Simulation summary

Compound	Symmetry	System	Functional	Remark	Result
solid Ru(C4H6)(CO)3 (C4H6 has SMILES C=CC=C)	-	molecular crystal, space group Pnma, 4 formula units per primitive cell, hypothetical packing copied from the Fe analogue	r²SCAN+rVV10//rev-vdW-DF2	the same calculation in rev-vdW-DF2 missed its lab check on differences between like compounds; melting and decomposition are ignored	log10 VP (Pa, -50 °C) -2.7; log10 VP (Pa, 0 °C) 0.6; log10 VP (Pa, 25 °C) 1.8; log10 VP (Pa, 50 °C) 2.8; subl. temp. (VP = 1 mmHg) 307 K
aqueous cleavage of the Si-O bond of Si(OH)3-OAl(OH)3⁻ (a cluster model of a silicate of Al) by HF	-	3 further explicit waters, etchant at 1 mol/L, associative path	ωB97M-V/SMD//B3LYP-D4	this method missed its lab check; the metal has fewer neighbors than in many solids, so may react far more easily than its film; the metal may hold too few waters; forms with a further bridge, which can be much lower, were left out	electronic part (gas phase) of the Gibbs activation barrier at 25 °C 64.2 kJ/mol; solvation contribution to the Gibbs free energy of activation (implicit solvent, 25 °C) 4.0 kJ/mol; ΔZPVE term in ΔG‡ (25 °C) -10.2 kJ/mol; thermal enthalpy term ΔH‡_therm of the Gibbs energy of activation at 25 °C -3.7 kJ/mol; entropic component of the activation free energy (−TΔS, 25 °C) 8.2 kJ/mol
amorphous oxide with a metal composition of In:Ga:Zn = 4:2:3	-	O atom (bonded to 2 In and 2 Zn at 1.91 to 2.28 Å), defect-free, quenched sample 5	HSE06 on r²SCAN geometries	such values missed their lab check; a learned potential made the glass	oxygen-17 quadrupolar coupling C_Q 2.13 MHz
clean GaSb(110) slab	-	-	r²SCAN ΔSCF on r²SCAN+rVV10 geometries	the substrate's Sb line converged slowly; its calibration, in a metal, may not carry over	Sb 3d5/2 binding energy (interior line, about 5 Å deep, referenced to the vacuum level, calibrated to one measured line) 532.45 eV
tetragonal SnO2 (P42/mnm) with 4.17% of the Sn atoms replaced by W (1.1×10²¹ cm⁻³)	-	periodic array of neutral dopants, at the undoped r2SCAN lattice, no spin-orbit coupling	LAK on r²SCAN geometries	not checked against measurements; dopant states pin the Fermi level, so the carrier count is an estimate	W contribution to the conduction band minimum 1.7 %; CB edge exchange splitting (minority spin minus majority spin) -0.004 eV
amorphous InGaZnO4	-	Ga atom (bonded to 4 O; 3.46 Å from the defect) at an O vacancy (charge 0; the missing O was bonded to 1 In, 2 Ga and 1 Zn; nearest metals Ga at 1.5 Å, Ga at 1.7 Å, Zn at 2.2 Å, In at 2.4 Å and Ga at 3.5 Å)	r2SCAN	such values missed their lab check; a learned potential made the glass	nuclear quadrupole coupling constant C_Q of ⁷¹Ga 17.7 MHz; quadrupolar asymmetry parameter ηQ 0.58
gas-phase oxidative addition Ru(cymene) + HI → RuH(cymene)I	-	cymene: p-cymene	ωB97M-V//ωB97X-D3(BJ) (ωB97X-V for some structures)	this method missed its lab check on activation energies	transition-state enthalpy relative to the separated reactants at 298 K for the triplet pathway -64.4 kJ/mol
amorphous oxide with a metal composition of In:Ga:Zn = 4:1:1	-	In atom (neighbours O at 2.13, 2.14, 2.16 and 2.17 Å; H at 1.84 Å; nearest metal In at 3.17 Å; 1.84 Å from the defect) at an O vacancy holding two H (charge 0; as two H on metals; the missing O was bonded to 4 In; nearest metals In at 2.2 Å, In at 2.2 Å, In at 2.2 Å, In at 2.3 Å and In at 3.7 Å)	r²SCAN ΔSCF	not checked against measurements; a learned potential made the glass; includes a lasting rearrangement of the glass	ΔEB(In 3d) with respect to the pristine-film In average 0.32 eV
TiN(111) with 1 ML O on the next N sites, H on 1/3 of the O, and adsorbed CHF3	-	coverage 1.08 per nm², intact	r²SCAN+rVV10	an idealized termination	adsorption-induced deformation energy of the surface 0.01 eV; deformation energy of the adsorbate 0.01 eV; interaction energy between the distorted adsorbate and distorted surface -0.41 eV; non-local van der Waals contribution to the adsorption energy -0.16 eV; change in zero-point energy upon adsorption 0.02 eV; harmonic wavenumber of the highest-frequency adsorbate mode 3121 cm⁻¹
geminal-silanol-terminated α-quartz SiO2(0001) (9.7 OH nm⁻²)	-	etch step (*O)2SiF2 + PF3(g) → (*O)SiF3 + *OPF2 (PF3 breaking the Si-O back bond), 1.44 nm² cell	HSE06-D3(BJ)//r²SCAN+rVV10 with a CCSD(T) cluster correction	not checked against measurements	adsorption energy ΔE_ads of the unreacted species (more negative = more strongly bound) -0.22 eV; ΔE (separated reactants → product) 1.76 eV
gas-phase protolysis Co(tmeda)Cl2 + HCOOH → Co(tmeda)(HCOO)Cl + HCl	-	tmeda: tetramethylethylenediamine	collision-limit rate theory on PBE0-D3(BJ)//ωB97X-D3(BJ)	the same calculation in ωB97M-V missed its lab check on rates; no saddle was found, and the real rate may be far lower; a second search found a slower path, over a saddle	upper-bound log₁₀[k∞(100 °C)/(cm³ molec⁻¹ s⁻¹)] -15.4; upper-bound log₁₀[k∞(200 °C)/(cm³ molec⁻¹ s⁻¹)] -14.3; upper-bound log₁₀[k∞(300 °C)/(cm³ molec⁻¹ s⁻¹)] -13.7; upper-bound log₁₀[k∞(400 °C)/(cm³ molec⁻¹ s⁻¹)] -13.2
HfZrO4	Pc, no. 7	C-on-O substitution, polar orthorhombic phase, Hf and Zr in alternate (001) planes, charge -1, spin 1/2, on the O site with 2 Hf and 2 Zr at a mean 2.19 Å, about C1 symmetry, nucleus: Hf with 6 O at 2.08 to 2.31 Å and 1 C at 2.23 Å, 2.23 Å from the atom with the most spin	HSE06	this charge is never the stable one; the isotropic part lacks core polarization	¹⁷⁷Hf Fermi contact hyperfine interaction 79.1 MHz; ¹⁷⁷Hf dipolar HFC A_dip (A∥ = A_iso + 2A_dip) 11.6 MHz
SiO2/4H-SiC(11-20)	-	O vacancy (charge 0; 0.6 Å into the amorphous SiO2 from the interface; nearest its centre are C at 1.3 Å, Si at 1.4 Å and O at 2.3 Å) in a stack	PBEsol on HSE06 geometries	atoms' shifts narrowly missed their lab check; one small model of the interface	defect-induced Si 2p BE shift in the initial-state approximation (one atom, 3.5 Å from the defect center) -0.02 eV; mean defect-induced chemical shift of the silicon 2p binding energy (initial state, 2 atoms at 3.6 Å from the defect centre) 0.01 eV; defect-induced C 1s BE shift in the initial-state approximation (one atom, 3.6 Å from the defect center) -0.11 eV; defect-induced O 1s BE shift in the initial-state approximation (one atom, 3.7 Å from the defect center) 0.06 eV
clean Cu(111)	-	reaction HfCp(NMe2)3 → C11H22HfN3* + H* (by C-H scission; HfCp(NMe2)3 = (cyclopentadienyl)tris(dimethylamido)hafnium) at a full inhibitor layer of benzenethiol (bound by PhSH → C6H5S* + ½ H2; 5.4 per nm²), 1.48 nm² cell, gas at 10 Pa	transition-state theory on r²SCAN+rVV10	not checked against measurements; a surface atom is drawn up, over an unknown barrier; from a constrained structure, not a true saddle; its electronic state is in doubt; the final products' energy is unknown; with estimated vibrations	log₁₀ of the net reaction rate per surface site (s⁻¹) at 150 °C, side reactions ignored -40.5; log₁₀ of the net reaction rate per surface site (s⁻¹) at 250 °C, side reactions ignored -33.3; log₁₀ of the net reaction rate per surface site (s⁻¹) at 350 °C, side reactions ignored -28.3
wurtzite GaN	P63mc, no. 186	Y-on-Ga substitution, neutral, 1e20 defects/cm³, 300 K, relaxation-time approximation	r²SCAN + T-matrix and Boltzmann transport	this method missed its lab check	50% accumulation frequency of the lattice thermal conductivity 2.6 THz; phonon MFP at 50% thermal conductivity accumulation 220 nm
freestanding (110)-oriented tetragonal HfO2 (P42/nmc) thin film with a thickness of 6 cation layers	-	indexed on a 3.6 × 3.6 × 5.2 Å cell, with 1 HF taken up on each face per 26 Å² cell	one-shot HSE06 on r²SCAN+rVV10 orbitals and geometries	not checked against measurements; it may have no barrier to the lower form; the bare film was held to its symmetry; only metastable	ΔE per adsorbed HF with respect to the clean film (negative when adsorption is favored) -2.209 eV
gas-phase dissociation InMe(OAc) → In(OAc) + CH3	-	-	CCSD(T)//ωB97X-D3(BJ)	not checked against measurements	bond dissociation energy at 0 K 0.68 eV
atomic H on the Ni/Si-terminated NiSi(010) surface	-	axes b < a < c, 1.7 H atoms/nm², most stable site	BEEF-vdW on rescaled rev-vdW-DF2 geometries	the same calculation in rev-vdW-DF2 missed its lab check on pure metals	energy change per hydrogen atom adsorbed from H2 gas (negative if energy is released) -0.36 eV
a 2-atom Nb cluster on W(110)	-	lowest form found, unreacted with the surface	PBEsol	the same calculation in r2SCAN+rVV10 missed its lab check	cluster binding energy per atom vs. separated adatoms on the surface (positive = bound) 0.25 eV; binding energy of one atom to the rest of the adsorbed cluster, relative to an isolated adatom (positive if bound) 0.49 eV; formation energy per atom relative to the bulk metal 0.37 eV
RuF on C-precovered Ru(0001) (3.9 C/nm²)	-	1.02 nm² cell	optB88-vdW//rev-vdW-DF2	the same calculation in rev-vdW-DF2 missed its lab check on clean surfaces; the search may have missed a lower arrangement of the layer	formation energy (reference species: Ru(s), HF(g), H2(g)) 0.30 eV; ΔE_ads relative to the clean surface (positive = weaker adsorption) 0.18 eV
Cl-terminated Si(100)-(2×1) (one Cl per dimer atom)	-	I atom (in H2ISi; bonded to Si) of reacted SiH2I2 (split into ClH2ISi (with Cl from the slab, with no bond to the surface) and I (on Si)), coverage 0.85 per nm²	r²SCAN ΔSCF on r²SCAN+rVV10 geometries	not checked against measurements; other products may be lower	I 3d5/2 XPS chemical shift referenced to the I atom bonded to Si in the free SiH2I2 molecule -0.74 eV; I 3d5/2 CLS in the initial-state approximation, relative to I bonded to Si in isolated SiH2I2 molecules 0.24 eV; final-state component ΔE_final of the I 3d5/2 shift from I bonded to Si in SiH2I2 gas -0.98 eV
Si3Ge in the P-4m2 structure with 12.5% Bi occupancy of the Ge sublattice (1.5×10²¹ cm⁻³)	-	ordered alloy, periodic array of neutral dopants, at the undoped r2SCAN lattice, no spin-orbit coupling	LAK on r²SCAN geometries	the same calculation in HSE06 missed its lab check	calculated Eg(charged) − Eg(neutral) for the undoped host with as many extra electrons in jellium 0.001 eV
bare Mo(110)	-	reaction [C4H10O3P]* + Mo(CO)6 → [C4H10O3P]Mo(CO)5* + CO at a full inhibitor layer of butylphosphonic acid (bound by BuPO3H2 → PC4H10O3* + ½ H2; 5.9 per nm²), less one molecule per cell,, 1.54 nm² cell, gas at 10 Pa	transition-state theory on optB88-vdW//r²SCAN+rVV10	not checked against measurements; from a constrained structure, not a true saddle; the reference layer relaxed to a lower form; with estimated vibrations	Ea(from adsorbed state, 250 °C) in the Arrhenius rate law 5.80 eV; log10 of the rate constant from the adsorbed state in s⁻¹ at 250 °C -46.9; lg of the reactive collision probability at the surface at 250 °C -58.8
monoclinic ZrO2	P21/c	Mg on Zr's site, charge -1, spin 1/2, about C1 symmetry, nucleus: Mg with 6 O at 2.02 to 2.23 Å, part of the defect, 2.18 Å from the atom with the most spin	PBEsol on HSE06 geometries	this charge is never the stable one	e²qQ/h for ²⁵Mg 4.12 MHz; integrated spin magnetization in the atom's Voronoi volume -0.003 electrons